An ordered monolayer of the thiol C6HF5S (R-SH → RS* + ½ H2, R = pentafluorophenyl) on clean Al(111) (4.15 molecules/nm², 2 per cell) was studied in optB88-vdW on rev-vdW-DF2 geometries (remark: not checked against measurements; noisy by about 0.05 eV), where its work function of the bare surface equals 4.21 eV.